Simulation summary

When the sublimation Zn2(C17H32N3)2(Et)2(s) → Zn2(C17H32N3)2(Et)2(g) (C17H32N3 has SMILES CCN(CC)C(=NC1CCCCC1)[N-]C1CCCCC1) (molecular crystal, space group P-1) is calculated with r2SCAN-D4//rev-vdW-DF2 (remark: the same calculation in rev-vdW-DF2 missed its lab check on differences between like compounds), the static sublimation energy (no vibrations) is 172.7 kJ/mol, the sublimation enthalpy at 298 K is 170.3 kJ/mol and the D4 dispersion part of the static sublimation energy is 129.3 kJ/mol.

We ran r2SCAN+rVV10//rev-vdW-DF2 on solid Cr(C10H10)(CO)3 (C10H10 has SMILES CC1=Cc2ccccc2C1) (molecular crystal, P212121, Z = 4 (primitive cell)) (remark: the same calculation in rev-vdW-DF2 missed its lab check on differences between like compounds) and found that its static sublimation energy (no vibrations) is 127.4 kJ/mol and its sublimation enthalpy at 298 K is 121.8 kJ/mol.

When the sublimation Cd2(C7H14NS2)4(s) → Cd2(C7H14NS2)4(g) (C7H14NS2 has SMILES CC(C)N(C(=S)[S-])C(C)C) (2 formula units per primitive cell of the P21/c molecular crystal) is calculated with PBE0-D4//rev-vdW-DF2 (remark: the same calculation in rev-vdW-DF2 missed its lab check on differences between like compounds), the static sublimation energy (no vibrations) is 232.3 kJ/mol, the sublimation enthalpy at 298 K is 229.3 kJ/mol and the D4 dispersion part of the static sublimation energy is 235.0 kJ/mol.

We ran rev-vdW-DF2 on solid Ca(C5Me5)2(C4H10O) (C4H10O has SMILES CCOCC) (molecular crystal, space group P212121, 4 formula units per primitive cell, hypothetical packing copied from the Sr analogue, an ordered model of a disordered crystal) (remark: this method missed its lab check on differences between like compounds; this functional's sublimation energies depend on the pseudopotentials) and found that its static sublimation energy (no vibrations) is 146.1 kJ/mol, its sublimation enthalpy at 298 K (estimated as the static energy minus 2RT) is 141.2 kJ/mol, its energy to separate the crystal into unrelaxed molecules is 152.4 kJ/mol and its energy change of a free molecule on relaxing from its shape in the crystal is -6.3 kJ/mol.

When the sublimation Ti2(C8H14NO2)2(OiPr)6(s) → Ti2(C8H14NO2)2(OiPr)6(g) (C8H14NO2 has SMILES COCCN=C(C)C=C(C)[O-]) (molecular crystal, space group P-1, 1 formula unit per primitive cell, hypothetical packing copied from the Zr analogue) is calculated with rev-vdW-DF2 (remark: this method missed its lab check on differences between like compounds; this functional's sublimation energies depend on the pseudopotentials), the static sublimation energy (no vibrations) is 190.7 kJ/mol, the sublimation enthalpy at 298 K is 188.6 kJ/mol, the energy to separate the crystal into unrelaxed molecules is 215.0 kJ/mol and the energy change of a free molecule on relaxing from its shape in the crystal is -24.3 kJ/mol.

We ran r2SCAN+rVV10//rev-vdW-DF2 on the sublimation Ag3(C5BrF6N2)3(s) → Ag3(C5BrF6N2)3(g) (C5BrF6N2 has SMILES FC(F)(F)c1n[n-]c(C(F)(F)F)c1Br) (molecular crystal, space group Pbca, 8 formula units per primitive cell) (remark: the same calculation in rev-vdW-DF2 missed its lab check on differences between like compounds) and found that its static sublimation energy (no vibrations) is 249.4 kJ/mol and its sublimation enthalpy at 298 K (estimated as the static energy minus 2RT) is 244.5 kJ/mol.

We ran PBE0-D4//rev-vdW-DF2 on the sublimation Ir2(cod)2Cl2(s) → Ir2(cod)2Cl2(g) (molecular lattice, primitive orthorhombic, sp. gr. Pbca, Z = 8) (remark: the same calculation in rev-vdW-DF2 missed its lab check on differences between like compounds) and found that its static sublimation energy (no vibrations) is 128.1 kJ/mol, its sublimation enthalpy at 298 K (estimated as the static energy minus 2RT) is 123.1 kJ/mol and its D4 dispersion part of the static sublimation energy is 148.2 kJ/mol.

We ran r2SCAN-D4//rev-vdW-DF2 on solid La(thd)3(C7H10N2) (C7H10N2 has SMILES CN(C)c1ccncc1) (molecular crystal, space group P21, Z = 2 per primitive cell, hypothetical packing taken from the Sm analogue) (remark: the same calculation in rev-vdW-DF2 missed its lab check on differences between like compounds) and found that its static sublimation energy (no vibrations) is 194.0 kJ/mol, its sublimation enthalpy at 298 K (estimated as the static energy minus 2RT) is 189.0 kJ/mol and its D4 dispersion part of the static sublimation energy is 145.4 kJ/mol.

We ran rev-vdW-DF2 on solid Pt(C8H8NO)2 (C8H8NO has SMILES CC([O-])=Cc1ccccn1) (molecular crystal, SG P21/c, 2 f.u./primitive cell, hypothetical packing modeled on the Pd analog) (remark: this method missed its lab check on differences between like compounds; this functional's sublimation energies depend on the pseudopotentials) and found that its static sublimation energy (no vibrations) is 150.4 kJ/mol, its sublimation enthalpy at 298 K is 146.6 kJ/mol, its energy to separate the crystal into unrelaxed molecules is 154.1 kJ/mol and its energy change of a free molecule on relaxing from its shape in the crystal is -3.7 kJ/mol.

We ran PBE0-D4//rev-vdW-DF2 on solid Fe(C14H16) (C14H16 has SMILES CC(CCc1ccc[cH-]1)c1ccc[cH-]1) (4 formula units per primitive cell of the P21/c molecular crystal) (remark: the same calculation in rev-vdW-DF2 missed its lab check on differences between like compounds) and found that its static sublimation energy (no vibrations) is 89.0 kJ/mol, its sublimation enthalpy at 298 K is 83.3 kJ/mol and its D4 dispersion part of the static sublimation energy is 94.1 kJ/mol.

We ran r2SCAN+rVV10//rev-vdW-DF2 on solid Fe(C11H19Si)2 (C11H19Si has SMILES CC(C)(C)[Si](C)(C)[c-]1cccc1) (molecular crystal, space group Pbcn, 4 formula units per primitive cell) (remark: the same calculation in rev-vdW-DF2 missed its lab check on differences between like compounds) and found that its static sublimation energy (no vibrations) is 143.2 kJ/mol and its sublimation enthalpy at 298 K (estimated as the static energy minus 2RT) is 138.3 kJ/mol.

When solid Hg(C12H28NP2Se2)2 (C12H28NP2Se2 has SMILES CC(C)P(=[Se])(N=P([Se-])(C(C)C)C(C)C)C(C)C) (2 formula units per primitive cell of the P-1 molecular crystal) is calculated with rev-vdW-DF2 (remark: this method missed its lab check on differences between like compounds; this functional's sublimation energies depend on the pseudopotentials), the static sublimation energy (no vibrations) is 221.8 kJ/mol, the sublimation enthalpy at 298 K (estimated as the static energy minus 2RT) is 216.8 kJ/mol, the energy to separate the crystal into unrelaxed molecules is 228.9 kJ/mol and the energy change of a free molecule on relaxing from its shape in the crystal is -7.2 kJ/mol.

We ran PBE0-D4//rev-vdW-DF2 on the sublimation 1/2 Mg2(NiPr2)2(tBu)2(s) → MgC10H23N(g) (4 formula units per primitive cell of the P21/c molecular crystal) (remark: the same calculation in rev-vdW-DF2 missed its lab check on differences between like compounds) and found that its static sublimation energy (no vibrations) is 167.2 kJ/mol and its sublimation enthalpy at 298 K (estimated as the static energy minus 2RT) is 162.2 kJ/mol.

We ran r2SCAN-D4//rev-vdW-DF2 on solid CaMg(hmds)4 (molecular crystal, SG P-1, 2 f.u./primitive cell, disordered structure treated as ordered) (remark: the same calculation in rev-vdW-DF2 missed its lab check on differences between like compounds) and found that its static sublimation energy (no vibrations) is 150.9 kJ/mol, its sublimation enthalpy at 298 K (estimated as the static energy minus 2RT) is 146.0 kJ/mol and its D4 dispersion part of the static sublimation energy is 116.1 kJ/mol.

When solid Fe(C15H23Si2)2 (C15H23Si2 has SMILES C[Si](C)(C)c1cc([Si](C)(C)C)[c-]2ccccc12) (molecular crystal, space group P21/c, 4 formula units per primitive cell) is calculated with PBE0-D4//rev-vdW-DF2 (remark: the same calculation in rev-vdW-DF2 missed its lab check on differences between like compounds), the static sublimation energy (no vibrations) is 132.3 kJ/mol, the sublimation enthalpy at 298 K (estimated as the static energy minus 2RT) is 127.4 kJ/mol and the D4 dispersion part of the static sublimation energy is 158.9 kJ/mol.

When solid Zr(C11H19O4)2(NMe2)2 (C11H19O4 has SMILES CC(C)(C)OC(=O)C=C([O-])OC(C)(C)C) (molecular crystal, SG P-1, 4 f.u./primitive cell, hypothetical packing modeled on the Ti analog) is calculated with r2SCAN-D4//rev-vdW-DF2 (remark: the same calculation in rev-vdW-DF2 missed its lab check on differences between like compounds), the static sublimation energy (no vibrations) is 122.7 kJ/mol, the sublimation enthalpy at 298 K (estimated as the static energy minus 2RT) is 117.8 kJ/mol and the D4 dispersion part of the static sublimation energy is 92.7 kJ/mol.

When the sublimation Cd2(C12H28NP2Se2)2(Me)2(s) → Cd2(C12H28NP2Se2)2(Me)2(g) (C12H28NP2Se2 has SMILES CC(C)P(=[Se])(N=P([Se-])(C(C)C)C(C)C)C(C)C) (molecular crystal, space group P-1, 1 formula unit per primitive cell) is calculated with r2SCAN-D4//rev-vdW-DF2 (remark: the same calculation in rev-vdW-DF2 missed its lab check on differences between like compounds), the static sublimation energy (no vibrations) is 215.0 kJ/mol, the sublimation enthalpy at 298 K is 212.0 kJ/mol and the D4 dispersion part of the static sublimation energy is 144.4 kJ/mol.

We ran r2SCAN+rVV10//rev-vdW-DF2 on solid Mn(C7H11)(PMe3)(CO)2 (C7H11 has SMILES C=C(C)[CH-]C(=C)C) (molecular crystal, orthorhombic, sp. gr. Pnma, 4 f.u. per unit cell) (remark: the same calculation in rev-vdW-DF2 missed its lab check on differences between like compounds) and found that its static sublimation energy (no vibrations) is 118.2 kJ/mol and its sublimation enthalpy at 298 K is 112.1 kJ/mol.

When the sublimation 1/2 Al2(C7H16NO)2(tBu)4(s) → AlC15H34NO(g) (C7H16NO has SMILES CC(C)(C)NCCC[O-]) (hypothetical molecular crystal isostructural with the Ga analogue, space group C2/c, 4 f.u. per primitive cell, ordered approximation to a disordered crystal) is calculated with PBE0-D4//rev-vdW-DF2 (remark: the same calculation in rev-vdW-DF2 missed its lab check on differences between like compounds), the static sublimation energy (no vibrations) is 110.1 kJ/mol and the sublimation enthalpy at 298 K (estimated as the static energy minus 2RT) is 105.1 kJ/mol.

When solid Fe(tBu-dad)2 (molecular crystal, orthorhombic, sp. gr. Pnma, 4 f.u. per unit cell) is calculated with rev-vdW-DF2 (remark: this method missed its lab check on differences between like compounds; this functional's sublimation energies depend on the pseudopotentials), the static sublimation energy (no vibrations) is 127.4 kJ/mol, the sublimation enthalpy at 298 K (estimated as the static energy minus 2RT) is 122.5 kJ/mol, the energy to separate the crystal into unrelaxed molecules is 129.2 kJ/mol and the energy change of a free molecule on relaxing from its shape in the crystal is -1.8 kJ/mol.

We ran rev-vdW-DF2 on solid Ce(C13H23)3 (C13H23 has SMILES C=C(C=C([CH2-])C(C)(C)C)C(C)(C)C) (2 formula units per primitive cell of the P-1 molecular crystal) (remark: this method missed its lab check on differences between like compounds; this functional's sublimation energies depend on the pseudopotentials) and found that its static sublimation energy (no vibrations) is 173.0 kJ/mol, its sublimation enthalpy at 298 K (estimated as the static energy minus 2RT) is 168.1 kJ/mol, its energy to separate the crystal into unrelaxed molecules is 177.8 kJ/mol and its energy change of a free molecule on relaxing from its shape in the crystal is -4.7 kJ/mol.

When solid Ti(C11H21Si2)2(NH2) (C11H21Si2 has SMILES C[Si](C)(C)c1cc[c-]([Si](C)(C)C)c1) (4 formula units per primitive cell of the P21/c molecular crystal) is calculated with r2SCAN+rVV10//rev-vdW-DF2 (remark: the same calculation in rev-vdW-DF2 missed its lab check on differences between like compounds), the static sublimation energy (no vibrations) is 151.8 kJ/mol and the sublimation enthalpy at 298 K (estimated as the static energy minus 2RT) is 146.8 kJ/mol.

We ran r2SCAN-D4//rev-vdW-DF2 on the sublimation 1/2 Er2(OtBu)2(C5H5)4(s) → ErC14H19O(g) (2 formula units per primitive cell of the P21/c molecular crystal) (remark: the same calculation in rev-vdW-DF2 missed its lab check on differences between like compounds) and found that its static sublimation energy (no vibrations) is 172.9 kJ/mol and its sublimation enthalpy at 298 K is 163.5 kJ/mol.

We ran rev-vdW-DF2 on the SeOF2 crystal (molecular crystal, space group Pca21, 4 formula units per primitive cell) (remark: this method missed its lab check on differences between like compounds; the crystal's bond lengths may be wrong, to judge by measurements; this functional's sublimation energies depend on the pseudopotentials) and found that its static sublimation energy (no vibrations) is 66.7 kJ/mol, its sublimation enthalpy at 298 K is 62.0 kJ/mol, its energy to separate the crystal into unrelaxed molecules is 76.6 kJ/mol and its energy change of a free molecule on relaxing from its shape in the crystal is -9.9 kJ/mol.

When solid Y(bipy)(C6H9O2)3 (C6H9O2 has SMILES CCC(=O)C=C(C)[O-]) (molecular crystal, SG P21/c, 4 f.u./primitive cell, hypothetical packing modeled on the Er analog) is calculated with r2SCAN+rVV10//rev-vdW-DF2 (remark: the same calculation in rev-vdW-DF2 missed its lab check on differences between like compounds), the static sublimation energy (no vibrations) is 225.2 kJ/mol and the sublimation enthalpy at 298 K (estimated as the static energy minus 2RT) is 220.3 kJ/mol.

When the sublimation Hf2(C7H17N2O)2(OiPr)6(s) → Hf2(C7H17N2O)2(OiPr)6(g) (C7H17N2O has SMILES CN(C)CC([O-])CN(C)C) (hypothetical molecular crystal isostructural with the Zr analogue, space group C2/c, 4 f.u. per primitive cell, ordered approximation to a disordered crystal) is calculated with rev-vdW-DF2 (remark: this method missed its lab check on differences between like compounds; this functional's sublimation energies depend on the pseudopotentials), the static sublimation energy (no vibrations) is 188.8 kJ/mol, the sublimation enthalpy at 298 K (estimated as the static energy minus 2RT) is 183.8 kJ/mol, the energy to separate the crystal into unrelaxed molecules is 195.7 kJ/mol and the energy change of a free molecule on relaxing from its shape in the crystal is -7.0 kJ/mol.

When solid Mn(C11H21Si2)2 (C11H21Si2 has SMILES C[Si](C)(C)c1cc[c-]([Si](C)(C)C)c1) (4 formula units per primitive cell of the P21/c molecular crystal) is calculated with r2SCAN+rVV10//rev-vdW-DF2 (remark: the same calculation in rev-vdW-DF2 missed its lab check on differences between like compounds), the static sublimation energy (no vibrations) is 144.5 kJ/mol and the sublimation enthalpy at 298 K (estimated as the static energy minus 2RT) is 139.6 kJ/mol.

When the Os3(CO)9Se2 crystal (2 formula units per primitive cell of the P-1 molecular crystal) is calculated with r2SCAN-D4//rev-vdW-DF2 (remark: the same calculation in rev-vdW-DF2 missed its lab check on differences between like compounds), the static sublimation energy (no vibrations) is 122.5 kJ/mol, the sublimation enthalpy at 298 K is 118.2 kJ/mol and the D4 dispersion part of the static sublimation energy is 85.8 kJ/mol.

When solid Er(bipy)(C6H9O2)3 (C6H9O2 has SMILES CCC(=O)C=C(C)[O-]) (molecular crystal, space group P21/c, 4 formula units per primitive cell) is calculated with PBE0-D4//rev-vdW-DF2 (remark: the same calculation in rev-vdW-DF2 missed its lab check on differences between like compounds), the static sublimation energy (no vibrations) is 191.7 kJ/mol, the sublimation enthalpy at 298 K (estimated as the static energy minus 2RT) is 186.8 kJ/mol and the D4 dispersion part of the static sublimation energy is 193.1 kJ/mol.

We ran r2SCAN+rVV10//rev-vdW-DF2 on solid C4H10BCl3O (SMILES CC[O+](CC)[B-](Cl)(Cl)Cl) (molecular crystal, space group Pbcn, 8 formula units per primitive cell) (remark: the same calculation in rev-vdW-DF2 missed its lab check on differences between like compounds) and found that its static sublimation energy (no vibrations) is 100.7 kJ/mol and its sublimation enthalpy at 298 K is 95.9 kJ/mol.

When the sublimation In2(NHtBu)2(NMe2)4(s) → In2(NHtBu)2(NMe2)4(g) (molecular crystal, space group P21/c, 2 formula units per primitive cell, hypothetical packing copied from the Al analogue) is calculated with PBE0-D4//rev-vdW-DF2 (remark: the same calculation in rev-vdW-DF2 missed its lab check on differences between like compounds; the real compound may be bridged, and far less volatile), the static sublimation energy (no vibrations) is 116.5 kJ/mol, the sublimation enthalpy at 298 K (estimated as the static energy minus 2RT) is 111.5 kJ/mol and the D4 dispersion part of the static sublimation energy is 133.8 kJ/mol.

We ran PBE0-D4//rev-vdW-DF2 on solid Lu(C9H15O2)3(bipy) (C9H15O2 has SMILES CC(C)C(=O)C=C([O-])C(C)C) (molecular crystal, SG P-1, 4 f.u./primitive cell, hypothetical packing modeled on the Er analog) (remark: the same calculation in rev-vdW-DF2 missed its lab check on differences between like compounds) and found that its static sublimation energy (no vibrations) is 160.5 kJ/mol, its sublimation enthalpy at 298 K (estimated as the static energy minus 2RT) is 155.5 kJ/mol and its D4 dispersion part of the static sublimation energy is 199.8 kJ/mol.